DFT results

crystal & case & method & remark & stable charge state q at EF = EV (InP) [e] & equilibrium charge state with EF at the conduction band edge of InP [e] \\
\hline
In vacancy near the interface of Al2O3 on In-terminated InP(001) & interface 1, upper (001) surface of InP, cation-terminated, adjoining Al2O3: site 1.2 Å within InP, bonded to 2 O + 2 P & HISS & one site in one model; shallow levels aren't counted; the defect moves or rebonds away from this site; includes a wider rearrangement of the stack; a charge may be bound only by the small cell & 3 & -1 \\